Computed values

gaseous BaMe2⁻, doublet, anion of: dimethylbarium | ωB97X-D3(BJ) | r(Ba-C) (center to ligand): 2.707 angstrom | C–Ba–C angle: 111 degrees
gaseous BaMe2 | PBE0-D3(BJ) | Ba-C internuclear separation (center-ligand): 2.619 angstrom | intrinsic atomic orbital charge on the central Ba: 1.78 e | central-atom Ba charge from Bader charge analysis: 1.43 e